Simulation summary

* amorphous InGaZnO4, O atom (bonded to 1 Ga and 2 Zn; to 1 In, 1 Ga and 2 Zn without the defect; 2.53 Å from the defect) at interstitial H (charge +1; as a hydroxyl; nearest metals Ga at 2.4 Å, Zn at 2.5 Å, In at 2.7 Å, Ga at 2.8 Å and In at 3.1 Å): LAK on r2SCAN geometries (remark: such values missed their lab check; a learned potential made the glass) quadrupole coupling C_Q of ¹⁷O -3.18 MHz